Computed values

Calculations on the reaction Ni(iPr-dad)2* → Ni(iPr-dad)* + iPr-dad* on Al/Ni-terminated NiAl(110) precovered with 7.3 CH3 per nm² (1.64 nm² cell, iPr-dad: 1,4-diisopropyl-1,4-diazabutadiene) with r²SCAN+rVV10//rev-vdW-DF2 (remark: the same calculation in rev-vdW-DF2 missed its lab check on clean surfaces' barriers; the clean surface's value is doubtful) yield an energy of the transition state less that on the clean surface, both relative to the gas of 1.84 eV.
With HSE06 ΔSCF, we obtain for an O atom (bonded to 2 Si at 1.60 Å with an angle of 122°; 4.0 Å from the defect's centre; 2.6 Å into the amorphous SiO2 from the interface) at a Si dangling bond (backed by three Si, a centre of the Pb family) with N in place of the Si (charge 0; 1.2 Å into the Si0.75Ge0.25 from the interface) in a stack of SiO2 on Si0.75Ge0.25(110) strained to Si (remark: atoms' shifts narrowly missed their lab check; one small model of the interface) a core-level O 1s binding-energy shift (relative to the same atom without the defect) of -0.12 eV.